{"compound": "gaseous Al(NH2)2⁻", "system": "singlet, anion of: diamidoaluminium", "method": "ωB97X-D3(BJ)", "zero-point energy [eV]": 1.314, "lowest harmonic frequency [cm^-1]": 82, "highest harmonic vibrational frequency [cm^-1]": 3657}
{"compound": "HF2⁻ pathway for Si–O cleavage of the SiO_xN_y model cluster Si(NH2)(OH)2-OSiH3 in water", "system": "associative attack at 1 molar etchant, with 3 more water molecules included explicitly", "method": "r²SCAN-D4/SMD//B3LYP-D4", "remark": "this method missed its lab check; probably overstates the barrier, as another protonated group would leave first", "maximum Gibbs energy rise from the reactants or any minimum to a later transition state at 25 °C [kJ mol⁻¹]": 56.3, "log10 of the pseudo-first-order Eyring rate constant per bond in s⁻¹ at 25 °C and 1 mol/L etchant": 2.9}
{"compound": "single Cl-for-Ni substitution 0.2 Å under the mixed Al–Ni termination of NiAl(110)", "system": "structural relaxation displaces chlorine from the site", "method": "RPBE on rescaled rev-vdW-DF2 geometries", "remark": "the same calculation in rev-vdW-DF2 missed its lab check on pure metals", "ΔE_sub for μ(Cl) = E(HCl gas) − ½ E(H2 gas) and μ(Ni) = E(FM solid Ni) [eV]": 0.10, "ΔE_seg (this site minus the equivalent site at 4.2 Å depth) [eV]": -4.47}
{"compound": "InGaZnO4", "space_group": "P2/m", "system": "Au on Ga's site, Ga and Zn ordered in rows, charge +1, spin 1/2, about Cs symmetry, nucleus: O with 2 Ga at 1.90 Å and 1 Zn at 2.02 Å, 2.64 Å from the atom with the most spin, mean of 2 alike", "method": "r²SCAN on HSE06 geometries", "remark": "in a test radical the isotropic part was over 25% off the all-electron value", "isotropic hyperfine parameter a for ¹⁷O [MHz]": -3.05, "oxygen-17 anisotropic hyperfine constant b, defined by A∥ = a + 2b [MHz]": -4.45}
{"compound": "polar Pca2₁ phase of ZrO2 with 3.12 cat.% Y and 3.12 cat.% Ta", "system": "no applied stress, random alloy modelled by one Zr30YTaO64 SQS, single-domain, axis convention: 1 the longest axis, 3 parallel to P on the fluorite-referenced branch", "method": "r²SCAN+rVV10", "remark": "not checked against measurements", "elastic stiffness C44 [GPa]": 87, "elastic stiffness C55 [GPa]": 88, "elastic stiffness C66 [GPa]": 125}
{"compound": "hafnium zirconate", "space_group": "#7", "system": "missing oxygen atom complexed with hafnium-site silicon (VO–SiHf), polar orthorhombic phase, Hf and Zr in alternate (001) planes, charge 0, on the O site with 2 Hf at 2.04 to 2.13 Å and 1 Zr at 2.17 Å, atom: Si with 3 O at 1.69 to 1.84 Å and 1 Hf at 2.92 Å, part of the defect", "method": "HSE06 ΔSCF on r²SCAN geometries", "remark": "such values missed their lab check; the frozen core may make Si's shifts 10 to 20% too large", "Si 2p BE shift referenced to the silicon-on-hafnium defect with charge 0 [eV]": -1.48}
{"compound": "gas-phase reaction TaCl4(NiPr2) → TaHCl4 + iPrN=CMe2", "method": "ωB97M(2)//PBE0-D3(BJ)", "remark": "not checked against measurements; the saddle lies below the separated products", "enthalpy of activation, ΔH‡, at T = 298 K for one step [kJ mol⁻¹]": 183.8}
{"compound": "fcc Ir Σ3 [1-10] ATGB with (771)/(113) planes", "method": "r2SCAN meta-GGA", "remark": "this method missed its lab check", "grain boundary formation energy [J/m2]": 1.016, "interface excess volume per area [Å]": 0.19}
{"compound": "loss of S⁻ from GeS2 on gas-phase electron attachment to leave neutral GeS", "method": "B2GP-PLYP-D3(BJ)//ωB97X-D3(BJ)", "remark": "not checked against measurements", "thermodynamic threshold energy at 0 K [eV]": 0.67}
{"compound": "bare TiN(100) vs. amorphous SiO2 (4.1 OH nm⁻²)", "system": "initial uptake of tricarbonyl(1,3-cyclohexadiene)ruthenium after the inhibitor (dimethylamino)trimethylsilane (100 Pa; a layer with a one-molecule gap in each cell wherever it stays), gas-phase precursor at a pressure of 10 Pa", "method": "transition-state theory on rev-vdW-DF2//r²SCAN+rVV10 (no better than guessing on published processes)", "remark": "this method missed its lab check on sticking probabilities; first steps on ideal surfaces, not a film's selectivity; one patch of a glass that a learned potential made; the limits are for a further step that takes 1 s or no time; the slab has a lower form; this approach missed its lab check on selectivity; uptake on SiO2 is rough; uptake on TiN(100) may be too high", "lower limit of the base-10 logarithm of the rate of uptake on TiN(100) relative to that on SiO2 at 150 °C": 12.3, "lower limit of the base-10 logarithm of the rate of uptake on TiN(100) relative to that on SiO2 at 250 °C": 9.6, "upper limit of log10 of the uptake rate on TiN(100) over that on SiO2 at 150 °C": 21.9, "upper limit of log10 of the uptake rate on TiN(100) over that on SiO2 at 250 °C": 20.1}
{"compound": "gaseous Al(iPr)Cl", "system": "name: chloro(isopropyl)aluminium", "method": "PBE0-D3(BJ)//ωB97X-D3(BJ)", "adiabatic ionization energy [eV]": 6.83}
{"compound": "α-quartz silicon dioxide", "system": "oxygen-site hydrogen (HO)", "method": "DD-RSH-CAM", "nearest-neighbour H–Si distance, charge state +1 [Å]": 1.63, "hydrogen displacement from the lattice site in the +1 charge state [Å]": 0.15, "nearest-neighbour H–Si distance, charge state 0 [Å]": 1.45, "hydrogen displacement from the lattice site in the 0 charge state [Å]": 0.41, "nearest-neighbour H–Si distance, charge state -1 [Å]": 1.53, "hydrogen displacement from the lattice site in the -1 charge state [Å]": 1.48}
{"compound": "conversion of HF and Si(OH)(OSiH3)(NHSiH3)2 to SiH3(NH2) and SiF(OH)(OSiH3)(NHSiH3) in an aqueous medium", "system": "pure water as a continuum only, non-dissociated solutes at 1 mol/L", "method": "ωB97M-V/SMD//B3LYP-D4", "remark": "checked against only a few measurements; the continuum hydrates HF too weakly", "free-energy change ΔG from reactants to products at 25 °C [kJ mol⁻¹]": -69.6, "electronic reaction energy [kJ mol⁻¹]": -60.5}
{"compound": "amorphous indium gallium zinc oxide with an atomic ratio of In:Ga:Zn = 3:1:2", "system": "O atom (bonded to 1 In and 2 Ga; 2.87 Å from the defect) at an O vacancy holding two H (charge 0; as two H on metals; the missing O was bonded to 2 In, 1 Ga and 1 Zn; nearest metals In at 2.1 Å, In at 2.1 Å, Ga at 2.3 Å, Zn at 2.8 Å and Ga at 3.3 Å)", "method": "LAK on r²SCAN geometries", "remark": "such values missed their lab check; a learned potential made the glass; includes a lasting rearrangement of the glass", "oxygen-17 quadrupolar coupling C_Q [MHz]": 4.24}
{"compound": "aqueous cleavage of the Si-O bond of Si(OSi(OH)3)2F-OSi(OH)3 (a cluster model of SiO2) by HF with H3O⁺", "system": "3 more waters included explicitly, 1 mol dm⁻³ etchant with its components already associated, proceeds associatively", "method": "ωB97M-V/C-PCM//B3LYP-D4", "remark": "this method missed its lab check", "reactant-complex free energy at 25 °C, referenced to the free reactants [kJ mol⁻¹]": 22.8, "G(TS1) − G(separated reactants) for Si–F bond formation with H transfer at 25 °C [kJ mol⁻¹]": 77.2, "Gibbs free energy change for forming the intermediate adduct from the separated reactants at 25 °C [kJ mol⁻¹]": 64.8, "relative free energy of the product complex (PC) at 25 °C, with the sum of the isolated reactants set to zero [kJ mol⁻¹]": 19.5}
{"compound": "SnZnCa", "space_group": "#186", "system": "relaxed using the r2SCAN functional", "method": "PBEsol + Boltzmann transport with a constant mean free path", "remark": "the same calculation in r2SCAN missed its lab check; the mean Hall coefficient's sign depends on the scattering that is assumed", "weak-field ordinary Hall coefficient at 295 K with the magnetic field along the a axis [×10⁻¹⁰ m³/C]": -1.44, "ordinary weak-field Hall coefficient at 295 K with the field along the c axis (negative for electron-like carriers) [×10⁻¹⁰ m³/C]": -12.5, "direction-averaged ordinary low-field Hall coefficient R_H at 295 K (negative for electrons) [×10⁻¹⁰ m³/C]": -5.12}
{"compound": "Ruddlesden–Popper (RP) compound Ba3Ti2O7", "system": "(001) epilayer, biaxial strain -2%, SG I4/mmm, ideal R-P axes, a ≤ b", "method": "r²SCAN+rVV10", "remark": "not checked against measurements", "a [Å]": 3.930, "lattice parameter b [Å]": 3.930, "lattice constant c [Å]": 21.509, "volume per formula unit [Å^3]": 166.10, "average cation–anion–cation bond angle between linked octahedra [deg]": 179.5}
{"compound": "monoclinic hafnium dioxide", "space_group": "#14", "system": "nitrogen at an interstitial site complexed with hafnium-site silicon (N_i–Si_Hf), most stable geometry for each charge state", "method": "r2SCAN meta-GGA", "remark": "not checked against measurements", "V_rel (q = +1, E_F = VBM) [Å^3]": 6.1, "relaxation volume in charge state +1 with the Fermi level at the conduction band minimum [Å^3]": 7.0, "linear strain dependence of the formation energy under in-plane biaxial tension on (001), defect charge +1, Fermi level pinned at the valence band edge [meV/%]": 32, "dE_f/dε (uniaxial stress ∥ [100], tensile ε > 0, q = +1, E_F = E_VBM) [meV/%]": -63}
{"compound": "gas-phase dissociation VO(OiPr)3⁻ → VO(OiPr)2⁻ + OiPr", "method": "ωB97M-V//ωB97X-D3(BJ)", "remark": "not checked against measurements", "energy of dissociation at 0 K [eV]": 3.88}
{"compound": "gas-phase reaction Si(CH3)3(N(C(CH3)(NCH(CH3)2))(CH(CH3)2)) → Si(CH3)3(N(C(CH3)(NCHCH3))(CH(CH3)2)) + CH3", "method": "ωB97M-V//PBE0-D3(BJ)", "remark": "not checked against measurements", "enthalpy change for the reaction at 298 K [kJ mol⁻¹]": 312.8}
{"compound": "amorphous indium gallium zinc oxide with an atomic ratio of In:Ga:Zn = 1:3:2", "system": "O atom (bonded to 2 Ga and 2 Zn; 3.77 Å from the defect) at interstitial H (charge +1; as a hydroxyl; nearest metals Ga at 2.5 Å, Ga at 2.6 Å, In at 2.9 Å, In at 3.3 Å and Zn at 3.5 Å)", "method": "r2SCAN meta-GGA", "remark": "such values missed their lab check; a learned potential made the glass; the sign means little, as η is near 1", "oxygen-17 quadrupolar coupling C_Q [MHz]": 2.76, "EFG tensor asymmetry": 0.99}
{"compound": "CH2CN* → CHCN* + H* on N/Ti-terminated TiN(100)", "method": "harmonic transition-state theory on r²SCAN+rVV10//rev-vdW-DF2", "remark": "the same calculation in rev-vdW-DF2 missed its lab check on barriers", "log10(k_f/s⁻¹) at 200 °C": -5.1, "log10(k_f/s⁻¹) at 300 °C": -2.0, "log10(k_f/s⁻¹) at 400 °C": 0.2, "log10 of the backward rate constant in site⁻¹ s⁻¹ at 300 °C and unit coverages": 6.5}
{"compound": "BC adsorbate on the silicon-terminated (111) face of TiSi2 in the C54 structure", "method": "RPBE//rev-vdW-DF2", "remark": "the same calculation in rev-vdW-DF2 missed its lab check", "formation energy (gas-phase references: BH3, CH4, H2) [eV]": 0.99}
{"compound": "an O vacancy in a stack of amorphous HfO2 between TiN(001) electrodes with 5.2 more O per nm²", "system": "9.7 Å from the electrode's outer plane at interface 1, in the amorphous HfO2, at a site bonded to 4 Hf, 8.6×10¹³ per cm²", "method": "LAK", "remark": "one site in one model; only metastable here; includes a wider rearrangement of the stack; a lone defect's would differ; not checked against measurements", "defect formation energy at the electrode Fermi level, referenced to O2 molecules [eV]": 3.47, "scavenging energy to move this site's O into the electrode (negative if favourable), on an inner site of the electrode's N, which is pushed towards the interface or into it [eV]": 4.10, "segregation energy of this site's O to the nearer interface (negative = segregation favored) [eV]": 1.67}